Within r2SCAN+rVV10, Gd2Ni2Al in Immm, no. 71 (remark: the magnetic order is undecided) is found to have a net moment of 0.00 μB/atom.
Ba4VN4 in P-1, no. 2 was studied in r2SCAN, where its density equals 5.30 g/cm³, its energy above competing phases equals 26 meV/atom and its cohesive energy equals 4.58 eV/atom.
Within r2SCAN, interstitial Co in akimotoite (MgSiO3) in R-3 is found to have a volume that one added Co atom takes up of 17.7 Å³ and a change of the cell's net moment with one Co atom added of 1 μB.
The (001) face of ordered CdGeSb0.5P1.5 in C2, no. 5 was studied in r2SCAN+rVV10, where its surface energy equals 0.71 J/m2.
Within r2SCAN+U, Bi2NiMnO6 in C2/c is found to have a density of 8.87 g/cm³ and an energy above competing phases of 15 meV/atom.
Within HSEsol, ordered Mg0.125Cd0.875O in Cm, no. 8 is found to have a net moment of 0.00 μB/atom.
The (13-1) surface of Ga5As3Te3 in Cm was studied in r2SCAN+rVV10, where its surface energy equals 0.71 J/m2.
Within r2SCAN+D4, a neutral Ge vacancy in Ge5Te6 in R-3m, no. 166 is found to have a change of the net moment by a vacancy of 0.00 μB.
The (110) face of TbFe8Al4 in I4/mmm, no. 139 was studied in r2SCAN, where its surface energy equals 1.98 J/m2.
Pd7Sn4 in P3121, no. 152 was studied in r2SCAN, where its shear modulus equals 42 GPa and its Young's modulus equals 113 GPa.
Within r2SCAN, Zn26SnO27 in F-43m, no. 216 is found to have an electronic permittivity by r2SCAN of 6.53.
Within r2SCAN, B19 MoPt is found to have a volume of 15.1 Å³/atom.
The (102) face of Zr4GaP in P4/mcc, no. 124 was studied in r2SCAN+rVV10, where its work function equals 3.50 eV.
Ni3Sn in P63/mmc, no. 194 was studied in r2SCAN, from the Fermi surface, where its mean plasma frequency equals 4.09 eV.
An interstitial Br atom in Ba2Nb5O9 in P4/mmm, no. 123 was studied in r2SCAN, where its change of the cell's net moment with one Br atom added equals 0.00 μB.
Within r2SCAN+rVV10, lead cobalt tungstate (Pb2CoWO6) in C2/m, no. 12 is found to have an electrons' distance to the next band at their edge of 0.74 eV, a holes' least distance to the next band, among the states near their edge of 0.05 eV, a hole mass in the lightest direction of 3.02 mₑ, a hole mass in the heaviest direction of 45.73 mₑ, a distance from the holes' edge to the other spin's of 0.00 eV and a holes' distance to the next band at their edge of 0.24 eV.